Calculated properties

ordered Cd0.4Zn0.6O (space group Imm2, no. 44), La_Cd, 1 in 6
functional: PBEsol+D3
remark: doubtful: it includes the strain energy of another functional's geometry
energy of substitution: -4.6 eV

intermetallic Cu7Al (space group Fm-3m, no. 225), Cu_Al×, 32-atom cell
functional: LDA
density of states within about 0.4 eV of the Fermi energy: 0.288 states/eV per atom

4H(b)-tantalum diselenide, Si_Se (site 1 of 2), 1 in 24
functional: SCAN+rVV10
remark: doubtful: it includes the strain energy of another functional's geometry
energy of substitution: 2.4 eV

SnTe (space group Pnma)
functional: r2SCAN
theoretical widest gap in the density of states around EF: 0.331 eV
theoretical HOMO-LUMO gap: 0.331 eV
observed: SnTe (Fm-3m): band gap 0.18 eV

intermetallic MgAu5Bi (space group P4/mmm, no. 123), V_Au× (10-fold site), 28-atom cell, from the pure elements
functional: PET-MAD-S 1.6 (machine-learned potential)
defect formation enthalpy ΔHf: 0.5 eV

TiWCo4 (space group P-6m2), neutral Co vacancy (site 2 of 3), 36-atom cell
functional: PBEsol
average outward breathing displacement of the defect's nearest neighbours: -0.126 Å
largest host-atom relaxation distance: 0.180 Å

Ti4TaC4 (titanium tantalum carbide) (space group I4/m, no. 87), H_i×, 36-atom cell
functional: r²SCAN+SOC
density of states within about 0.4 eV of the Fermi energy: 0.353 states/eV per atom

Au3Ba6Sb2As (space group Immm, no. 71)
functional: PBEsol
remark: doubtful
ε(0): 34

Hf2Ti3Ge4 (hafnium titanium germanide) (space group P21/c, no. 14), (010) face, 6.8 Å film
functional: PBEsol
theoretical energy gap: 0.0 eV

intermetallic La6ZnGa5 (space group Immm, no. 71)
functional: HSE06
remark: doubtful: it includes the strain energy of another functional's geometry
enthalpy of formation: -0.6 eV/atom

YBaNO (100) (space group Pca21, no. 29), 10.7 Å film
functional: HSE06
EA: 1.2 eV

Ag2TaNbO6 (silver tantalum niobium oxide) (space group P4/mmm, no. 123)
functional: HSE06
theoretical energy gap: 3.1 eV

intermetallic Mg5Pd6Sn (space group P2/m, no. 10)
functional: HSE06
density of states within about 0.4 eV of the Fermi energy: 0.313 states/eV per atom

Sn5Ge2Si3 (space group Imm2)
functional: r2SCAN
density of states within about 0.4 eV of the Fermi energy: 0.092 states/eV per atom

hexagonal magnesium boron nitride, Mn_Mg (3-fold site), 1 in 24
functional: HSE06
theoretical HOMO-LUMO gap: 1.230 eV
net μ_spin per cell: 5 μB
largest on-site spin moment: 4.388 μB

LaPt2SnP (space group P4/nmm), (110) surface, 8.9 Å film
functional: r2SCAN
⟨dNN⟩: 2.630 Å
slab thickness d between the centres of the outermost atoms: 7.660 Å
separation of the closest pair of atoms: 2.340 Å

Hf3PtSe8 (hafnium platinum selenide) (space group C2/m, no. 12), sheet, 2 layers
functional: r²SCAN+D3(BJ)-ATM
theoretical energy gap: 0.7 eV

intermetallic RuPt2Al4 (10-11) (space group R-3m, no. 166), 10.8 Å film
functional: r²SCAN+rVV10
remark: doubtful: it includes the strain energy of another functional's geometry
specific surface energy: 2.2 J/m²

Cs2RbFeF6 (cesium rubidium iron fluoride) (space group Fm-3m, no. 225), (110) face, 9.7 Å film
functional: HISS
largest on-site spin moment: 4.325 μB

Sn2Ge2S3Se5 (space group P3m1, no. 156), S_Sn× (next to 3 S and 3 Se), 36-atom cell, from the pure elements
functional: SevenNet-l3i5+D3(BJ) (machine-learned potential)
defect formation enthalpy ΔHf: 2.5 eV

intermetallic BaAuZnIn (11-20) (space group R3m, no. 160), 11.4 Å film
functional: r2SCAN
specific surface energy: 0.6 J/m²

TiNb5Ge3 (titanium niobium germanide) (space group R3, no. 146)
functional: r2SCAN
enthalpy of formation: -0.1 eV/atom

BaSi2 (space group P6/mmm), (10-11) surface, 8.7 Å film
functional: r2SCAN
remark: doubtful: the reference from which the result counts may be unsound
specific surface energy: 0.4 J/m²

TiHf2S2Se4 (space group P-3m1, no. 164), vanadium at the hafnium position, 1 in 8
functional: PET-OMat-S (machine-learned potential)
remark: doubtful: it includes the strain energy of another functional's geometry
energy of substitution: 2.2 eV

AgCd2AlS4 (space group I-42m)
functional: HSE03
remark: doubtful
harmonic mean of the directional hole effective masses: 1.281 m₀

AlGeTe3, sheet
functional: PBEsol
theoretical widest gap in the density of states around EF: 1.202 eV
theoretical HOMO-LUMO gap: 1.202 eV

intermetallic NbPd3Zn2 (space group P4/mmm, no. 123), Ta_Nb, 1 in 4
functional: HSE06
energy of substitution: 0.0 eV

Y4AsTe3 (100) (space group I4/mmm, no. 139), 6.0 Å film
functional: r2SCAN
specific surface energy: 0.4 J/m²

intermetallic RhAuCuZn (space group F-43m, no. 216), V_Zn×, 32-atom cell, from the pure elements
functional: r²SCAN+D3(BJ)
defect formation enthalpy ΔHf: 2.1 eV

distrontium cuprate (space group Immm, no. 71), H_O (next to 2 Cu), 3.7% H
functional: r2SCAN
density of states within about 0.4 eV of the Fermi energy: 0.143 states/eV per atom

Ti2NbSi2C5 (space group P3m1, no. 156), C_Si× (site 1 of 2), 30-atom cell, from the pure elements
functional: SG4
remark: doubtful: it includes the strain energy of another functional's geometry
defect formation enthalpy ΔHf: 4.4 eV

AgCa2O6At (space group R3, no. 146), Cl_At, 1 in 4
functional: PBEsol
energy of substitution: 4.3 eV